With DFT-r2SCAN, we obtain for a neutral N vacancy (site 1 of 6) in GaAl2N3 (Cm) (36-atom cell) a mean outward relaxation of the nearest neighbours around the defect of -0.070 angstrom and a maximum displacement of a host atom from its unrelaxed position of 0.170 angstrom.
With DFT-PBEsol, we obtain for a neutral As vacancy (site 5 of 6) in InGa2Al3As6 (Pm) (24-atom cell) a mean outward relaxation of the nearest neighbours around the defect of -0.215 angstrom and a maximum displacement of a host atom from its unrelaxed position of 0.516 angstrom.
Calculations on a neutral Zn vacancy in ZnIn2Se4 (I-4) (under -1% of biaxial strain in the (001) plane, 35-atom cell) with DFT-PBE yield a mean outward relaxation of the nearest neighbours around the defect of -0.149 angstrom and a maximum displacement of a host atom from its unrelaxed position of 0.159 angstrom.
With DFT-r2SCAN, we obtain for a neutral vacancy on the Si sublattice (site 1 of 3) in NbSi3C4 (R3m) (calculated in a cell of 32 atoms) a mean outward relaxation of the nearest neighbours around the defect of 0.212 angstrom and a maximum displacement of a host atom from its unrelaxed position of 0.215 angstrom.
Calculations on a neutral P antisite on the As site (site 4 of 5) in In6PAs5 (Cm) (calculated in a cell of 36 atoms) with DFT-r2SCAN yield a mean outward relaxation of the nearest neighbours around the defect of -0.061 angstrom and a maximum displacement of a host atom from its unrelaxed position of 0.066 angstrom.
Calculations on a neutral vacancy on the Ru sublattice (next to 4 Nb and 8 Ru) in ordered Ta0.5Nb0.5Ru3 (P4/mmm) (calculated in a cell of 32 atoms) with DFT-PBEsol yield a mean outward relaxation of the nearest neighbours around the defect of -0.009 angstrom and a maximum displacement of a host atom from its unrelaxed position of 0.028 angstrom.
With DFT-r2SCAN, we obtain for a neutral vacancy on the Cd sublattice in wurtzite CdO (calculated in a cell of 36 atoms) a mean outward relaxation of the nearest neighbours around the defect of 0.310 angstrom and a maximum displacement of a host atom from its unrelaxed position of 0.813 angstrom.
Calculations on a neutral Mo antisite on the W site in W2Mo (P-3m1) (calculated in a cell of 27 atoms) with DFT-PBEsol yield a mean outward relaxation of the nearest neighbours around the defect of -0.002 angstrom and a maximum displacement of a host atom from its unrelaxed position of 0.003 angstrom.